formula	case	method	remark	result
amorphous phase of InGaZnO4 (3 K/ps quench)	O atom (bonded to 2 In and 1 Ga; 2.90 Å from the defect) at interstitial H (charge +1; as a hydroxyl; nearest metals Zn at 2.3 Å, In at 2.7 Å, In at 2.7 Å, In at 2.8 Å and Zn at 3.0 Å)	HSE06 on r2SCAN geometries	such values missed their lab check; a learned potential made the glass	nuclear quadrupole coupling constant C_Q of ¹⁷O 4.94 MHz
amorphous In-Ga-Zn-O (In:Ga:Zn = 1:3:2)	O atom (bonded to 2 Ga and 1 Zn at 1.84 to 1.95 Å), pristine structure from quench run 1	HSE06 on r2SCAN geometries	such values missed their lab check; a learned potential made the glass	nuclear quadrupole coupling constant C_Q of ¹⁷O -2.83 MHz
amorphous In-Ga-Zn-O (In:Ga:Zn = 1:2:1)	O atom (bonded to 3 In and 1 Zn at 1.92 to 2.39 Å), pristine structure from quench run 3	r2SCAN with semicore states	such values missed their lab check; a learned potential made the glass; the sign means little, as η is near 1	nuclear quadrupole coupling constant C_Q of ¹⁷O 1.89 MHz
amorphous In-Ga-Zn-O (In:Ga:Zn = 4:2:3)	O atom (bonded to 1 In, 1 Ga and 1 Zn; 2.35 Å from the defect) at interstitial H (charge -1; as a hydroxyl; nearest metals Zn at 2.5 Å, In at 2.7 Å, In at 2.7 Å, In at 2.9 Å and Ga at 3.1 Å)	HSE06 on r2SCAN geometries	such values missed their lab check; a learned potential made the glass; it may ionize in a larger cell; metals trap two of the electrons, and in HSE06 such forms are almost never as stable as charge +1; the sign means little, as η is near 1	nuclear quadrupole coupling constant C_Q of ¹⁷O -3.49 MHz
am-Ga2O3	O atom (bonded to 3 Ga; 3.01 Å from the defect) at interstitial H (charge -1; as a hydroxyl; nearest metals Ga at 2.4 Å, Ga at 2.7 Å, Ga at 2.8 Å, Ga at 2.9 Å and Ga at 3.1 Å)	HSE06 on r2SCAN geometries	such values missed their lab check; a learned potential made the glass; metals trap two of the electrons, and in HSE06 such forms are almost never as stable as charge +1	nuclear quadrupole coupling constant C_Q of ¹⁷O 5.94 MHz
amorphous In-Ga-O with In:Ga = 1:1	O atom (bonded to 2 In and 1 Ga; 3.19 Å from the defect) at an O vacancy (charge +2; the missing O was bonded to 2 In and 1 Ga; nearest metals In at 2.2 Å, In at 2.2 Å, Ga at 2.3 Å, Ga at 3.5 Å and Ga at 3.5 Å)	HSE06 on r2SCAN geometries	such values missed their lab check; a learned potential made the glass	nuclear quadrupole coupling constant C_Q of ¹⁷O 5.89 MHz
amorphous In-Ga-Zn-O (In:Ga:Zn = 4:1:1)	O atom (bonded to 3 In; to 4 In without the defect; 2.37 Å from the defect) at an O vacancy holding two H (charge +2; as one H on metal and a hydroxyl; the missing O was bonded to 4 In; nearest metals In at 2.1 Å, In at 2.2 Å, In at 2.3 Å, In at 2.7 Å and In at 3.6 Å)	HSE06 on r2SCAN geometries	such values missed their lab check; a learned potential made the glass; includes a lasting rearrangement of the glass	nuclear quadrupole coupling constant C_Q of ¹⁷O 3.00 MHz
amorphous In-Ga-Zn-O (In:Ga:Zn = 1:1:4)	O atom (bonded to 2 In and 2 Zn; 3.09 Å from the defect) at interstitial H (charge -1; as H on metal; nearest metals In at 1.8 Å, Ga at 2.4 Å, Zn at 2.6 Å, Zn at 2.7 Å and Ga at 3.3 Å)	r²SCAN	such values missed their lab check; a learned potential made the glass; usually not the lowest form at this charge	nuclear quadrupole coupling constant C_Q of ¹⁷O -2.14 MHz; ηQ 0.49
amorphous Ga-Zn-O with Ga:Zn = 1:2	O atom (bonded to 1 Ga and 3 Zn; 2.61 Å from the defect) at an O vacancy holding one H (charge -1; as H on metal; the missing O was bonded to 2 Ga and 1 Zn; nearest metals Zn at 1.6 Å, Ga at 1.8 Å, Zn at 3.0 Å, Ga at 3.2 Å and Zn at 3.3 Å)	LAK on r2SCAN geometries	such values missed their lab check; a learned potential made the glass; metals trap two of the electrons, and in HSE06 such forms are almost never as stable as charge +1	nuclear quadrupole coupling constant C_Q of ¹⁷O 1.27 MHz
amorphous In-Ga-Zn oxide (In:Ga:Zn = 2:1:1)	O atom (bonded to 1 In, 1 Ga and 1 Zn; 2.89 Å from the defect) at an O vacancy holding one H (charge -1; as H on metal; the missing O was bonded to 4 In; nearest metals In at 1.9 Å, In at 2.4 Å, In at 2.7 Å, In at 2.9 Å and In at 3.5 Å)	HSE06 on r2SCAN geometries	such values missed their lab check; a learned potential made the glass; it may ionize in a larger cell; metals trap two of the electrons, and in HSE06 such forms are almost never as stable as charge +1	nuclear quadrupole coupling constant C_Q of ¹⁷O 2.57 MHz
amorphous In-Ga-Zn oxide (In:Ga:Zn = 3:1:2)	O atom (bonded to 2 In, 1 Ga and 1 Zn; 2.58 Å from the defect) at an O vacancy (charge 0; the missing O was bonded to 2 In, 1 Ga and 1 Zn; nearest metals In at 1.5 Å, In at 1.7 Å, Ga at 2.3 Å, Zn at 2.9 Å and Ga at 3.4 Å)	r²SCAN	such values missed their lab check; a learned potential made the glass; includes a lasting rearrangement of the glass	nuclear quadrupole coupling constant C_Q of ¹⁷O -2.33 MHz; ηQ 0.41
amorphous In-Zn-O with In:Zn = 1:2	O atom (bonded to 1 In and 3 Zn; 2.99 Å from the defect) at an O vacancy (charge 0; the missing O was bonded to 1 In and 3 Zn; nearest metals In at 1.9 Å, Zn at 2.0 Å, Zn at 2.5 Å, Zn at 2.6 Å and Zn at 3.3 Å)	HSE06 on r2SCAN geometries	such values missed their lab check; a learned potential made the glass; the structure isn't a minimum in HSE06; includes a lasting rearrangement of the glass	nuclear quadrupole coupling constant C_Q of ¹⁷O -1.00 MHz